First-principles data

Within PBEsol, silver-site palladium (4-fold site) in Sr2Ag3InBi4 (#21) (1 out of 9) is found to have a lattice parameter a of 6.920 Å, a lattice constant b of 6.885 Å, a lattice parameter c of 11.97 Å, an average of the 4 shortest interatomic distances from the doping site of 2.916 Å and a volume change per atom of -1.434 %. Calcium-site potassium in CaGe2O5 (#55) (1 out of 4) was studied in HSE06, where its lattice parameter a equals 7.424 Å, its lattice constant b equals 8.323 Å, its lattice parameter c equals 5.757 Å, its average of the 8 shortest interatomic distances from the doping site equals 2.571 Å and its volume change per atom equals 2.411 %. hexagonal perovskite Ba5Nb4O15 was studied in r2SCAN, where its lattice parameter a equals 5.811 Å and its lattice parameter c equals 11.82 Å. Experiment gives Ba5Nb4O15 (P-3m1) a = 5.79, c = 11.75 Å (Ba5Ta4O15 type). Within HSE06, CsMg4As3 (#123) is found to have a lattice parameter a of 4.470 Å, a lattice parameter c of 10.85 Å, a density of 3.485 g/cm³, an avg. NN distance rNN of 2.801 Å and an average distance between Cs and its 20 nearest neighbours of 4.225 Å. CaNi2Cu4 (#139) was studied in r2SCAN, where its lattice parameter a equals 6.224 Å, its lattice parameter c equals 4.799 Å, its density equals 7.354 g/cm³, its avg. NN distance rNN equals 2.459 Å and its separation of the closest pair of atoms equals 2.400 Å. orthorhombic-II hafnium(IV) oxide was studied in PBEsol, where its lattice parameter a equals 5.527 Å, its lattice constant b equals 3.294 Å and its lattice parameter c equals 6.453 Å. Niobium-site manganese in Ta2NbRu3 (#123) (1 out of 4) was studied in r2SCAN, where its lattice parameter a equals 3.060 Å, its lattice parameter c equals 10.03 Å, its average of the 14 shortest interatomic distances from the doping site equals 2.917 Å and its volume change per atom equals -1.772 %. Within r2SCAN, copper-site zinc (next to 8 Cu) in beta1-Cu3Al (1 out of 24) is found to have a lattice parameter a of 5.793 Å, an average of the 8 shortest interatomic distances from the doping site of 2.513 Å and a volume change per atom of 0.561 %.